First-principles data

With rev-vdW-DF2, we obtain for TiF3 adsorbed on the Si-terminated C54-TiSi2(111) surface precovered with 8.8 Si atoms/nm² (slab area 1.36 × 10⁻¹⁴ cm² per cell) (remark: this method missed its lab check on clean surfaces) an adsorption energy (negative if bound) of -1.63 eV and a change in adsorption energy from the clean surface (positive if weaker) of 0.14 eV.